First-principles data

Calculations on a Zn atom (bonded to 4 O; to 5 O without the defect; 2.53 Å from the defect) at an O vacancy (charge +2; the missing O was bonded to 1 In, 1 Ga and 1 Zn; nearest metals Ga at 2.1 Å, In at 2.5 Å, Zn at 2.5 Å, In at 3.3 Å and Ga at 3.4 Å) in underdense amorphous InGaZnO₄ of density 4.75 g/cm³ with r2SCAN (remark: not checked against measurements; a learned potential made the glass; without the cell's charged background, about 0.2 eV higher per unit of positive charge; with the core hole its sign may differ) yield a Zn 1s binding energy shift in the initial-state approximation, relative to the Zn mean in the pristine film of 0.23 eV and a ΔEB(Zn 1s, initial state) with respect to the same site in the defect-free cell of 0.51 eV.